[optB88-vdW] pyrite platinum diphosphide: K0 = 168 GPa
[PBEsol] Ca₂AsN₃ (Cmc2₁): hole conductivity effective mass (directional harmonic mean) = 2.606 m₀
[r²SCAN] Sn2S3Se, sheet: calculated band gap = 1.39 eV
[rVV10] As₄SeS₂ (R-3m): K0 = 45 GPa
[r²SCAN] ZrVO₄ (P2/c), FM: total magnetic moment per atom = 0.17 μB/atom
[PBEsol] Pt₃Ni₃GeSi₂ (I-4m2), external pressure of 4 GPa: electronic density of states near the Fermi level (within about 0.2 eV) = 0.318 states/eV per atom
[r²SCAN+D3(BJ)] Ti₄SnS₁₀ (C2/m) (remark: doubtful): me* = 0.70 m₀
[r²SCAN+rVV10] V3HfSSe7 (Cm): total magnetic moment per atom = 0.27 μB/atom
[PET-OMAD-S (machine-learned potential)] AgSc2CSn (P4/mmm): V/N = 17.4 Å^3/atom
[r²SCAN] YScCTe (P6₃mc), in the YScCSe lattice: elastic stiffness constant C33 = 255.4 GPa, elastic stiffness constant C44 = 112.2 GPa, Poisson's ratio νH in the Hill approximation = 0.268, aggregate compressional wave velocity VP = 6.414 km/s, vt (polycrystal) = 3.614 km/s, θD^el = 453.9 K
[r²SCAN] La₂RhIn₄Si₂ (I4/mmm): formation energy per atom = -0.58 eV/atom
[HSE06+D3(BJ)] C₁₂Br₈N₄S₂ (C2/m): electronic density of states near the Fermi level (within about 0.4 eV) = 0.209 states/eV per atom
[MS2] CsKVF2Br4 (I-4m2), on the lattice of CsRbVF2Br4: maximum site-projected spin moment = 0.948 μ_B
[HSE06] Mg8SSe7 (P3m1), -4.5% biaxial strain in the (0001) plane, other dimensions held: mean nearest-neighbor separation = 2.470 Å, shortest bond length from Mg to its first coordination sphere = 2.389 Å, maximum first-shell Mg–neighbour separation r_max = 2.509 Å
[LDA] Ta₆VCrMn₈ (I4/mmm) (remark: doubtful: it includes the strain energy of another functional's geometry): formation energy per atom = -0.18 eV/atom
[BLYP] Au₅Cu₃ (I4mm), external pressure of 2 GPa: calculated band gap = 0.00 eV
[optB86b-vdW] Ru₂NiAl₄ (R-3m): formation energy per atom = -0.52 eV/atom
[HSE06] PbGeTe₆ (P4/mmm), +2.4% equibiaxial strain in (110): calculated band gap = 0.00 eV
[SevenNet-0+D3(BJ) (machine-learned potential)] C₂H₂N₆O₄ (P2₁/c), external pressure of 1.5 GPa: lowest ω_opt(Γ) (< 0 if imaginary) = 32.21 cm⁻¹
[PET-OMat-S (machine-learned potential)] AgPS (Pnma), external pressure of 0.5 GPa: V/N = 21.1 Å^3/atom
[PET-OMAD-S (machine-learned potential)] Ag₇Cu (C2/m): V/N = 16.0 Å^3/atom
[PBEsol] K₂ZnSnSe₄ (I-42m): formation energy per atom = -0.82 eV/atom
[r²SCAN] SrPtPb (P213), +1.5% biaxial strain in the (001) plane: V/N = 30.5 Å^3/atom
[PBEsol] PbCd₂SeTe₂ (P3m1), external pressure of 1 GPa (remark: doubtful): me* = 0.19 m₀